| compound | symmetry | system | method | remark | surface energy σ [J/m^2] |
|---|---|---|---|---|---|
| Nb2O3F3(01-15) surface | R-3m, no. 166 | - | DFT-r2SCAN | - | 0.80 |
| CsNa8Br(0001) surface | R3m, no. 160 | - | r²SCAN+rVV10 | perhaps lowered by a distortion | 0.21 |
| Be3WN4(111) surface | P-43m, no. 215 | - | DFT-r2SCAN | - | 1.77 |
| Cd4BeTe5(100) surface | I-4, no. 82 | - | r²SCAN+rVV10 | - | 0.49 |
| Cs2Rb8Cr11Te16(01-2) surface | P1, no. 1 | - | DFT-r2SCAN | - | 0.25 |
| Rb6MgTl6Sn6(10-11) surface | R-3, no. 148 | - | DFT-r2SCAN | - | 0.18 |
| TiFe4Co2Al2Si3(10-14) surface | P-3m1, no. 164 | non-spin-polarized | DFT-r2SCAN | - | 2.46 |
| calcium pyrotantalate(110) surface | Imma, no. 74 | - | DFT-r2SCAN | may be polar | 1.35 |
| MgGeTe2(10-17) surface | R-3m, no. 166 | - | r²SCAN+rVV10 | - | 0.41 |
| Ti3GaC | Pm-3m | (110) surface | DFT-r2SCAN | - | 2.41 |
| KGa4AlSnP6(01-19) surface | P3m1, no. 156 | - | DFT-r2SCAN | may be polar | 0.84 |
| RbInAs4(001) surface | C2, no. 5 | - | r²SCAN+rVV10 | - | 0.33 |
| NaMgN(01-18) surface | R3m, no. 160 | - | r²SCAN+rVV10 | may be polar | 0.78 |
| Li7MgCu4Ge3Si | P-43m | (211) surface | r²SCAN+rVV10 | - | 1.22 |
| Cu6ZnAl(100) surface | Fm-3m, no. 225 | - | DFT-r2SCAN | - | 1.68 |
| CaOs2O6(0001) surface | P-31m, no. 162 | - | DFT-r2SCAN | - | 0.86 |
| B3O2F5 | P21 | (001) surface, another cut | DFT-r2SCAN | - | 0.07 |
| Hg2Cd2GeS6(001) surface | Cc, no. 9 | - | r²SCAN+rVV10 | - | 0.49 |
| lead hafnium oxide(310) surface | I4/m, no. 87 | - | DFT-r2SCAN | - | 0.41 |
| Sr3Ge2N2(20-1) surface | P2_1/m, no. 11 | - | r²SCAN+rVV10 | - | 0.84 |
| Bi12TiO20 | I23 | (110) surface | DFT-r2SCAN | - | 0.54 |
| LiLuMg18Se16S4(120) surface | P4/m, no. 83 | - | r²SCAN+rVV10 | - | 0.62 |
| CaMnSb3 | Pbcm | (121) surface | DFT-r2SCAN | - | 0.56 |
| Zn2SiS2(010) surface | Imm2, no. 44 | - | DFT-r2SCAN | - | 0.46 |
| lithium borocarbide(0001) surface | P6_3/mmc, no. 194 | - | DFT-r2SCAN | - | 1.25 |
| Tb2Fe12As7(21-30) surface | P-6, no. 174 | - | DFT-r2SCAN | - | 1.28 |
| CdAs2 | I4122 | (321) surface | r²SCAN+rVV10 | - | 0.70 |
| hexachlorobenzene (perchlorobenzene) | - | (011) slab | r²SCAN+rVV10 | - | 0.13 |
| B19 WIr(111) surface | Pmma, no. 51 | - | DFT-r2SCAN | - | 3.22 |
| MgZrOsSn(311) surface | F-43m, no. 216 | - | DFT-r2SCAN | may be polar | 1.50 |
| Ca2Mg2Cu6Zn9(11-23) surface | R-3m, no. 166 | - | DFT-r2SCAN | - | 1.13 |
| ordered Mg0.25Hg0.5Zn0.25Se(102) surface | I-42m, no. 121 | - | DFT-r2SCAN | - | 0.32 |